{"compound": "Ta2O5 in the amorphous state", "system": "reaction Ta-O + HF → Ta-F + H-O of one molecule with one Ta-O bond, product side, one reacting bond of 2.01 Å picked for a low-energy TS, attacked Ta centre bearing 5 O, departing O bearing 3 Ta at 100° and 141° to the reacting bond", "method": "r2SCAN+rVV10", "remark": "a learned potential made the glass; the attacked bond doesn't fully break", "distance from the attacked Ta to the leaving O [Å]": 2.22, "distance from the attacked Ta to the molecule's F [Å]": 1.93, "distance from the molecule's F to the transferred H [Å]": 1.95, "distance from the leaving O to the transferred H [Å]": 0.98}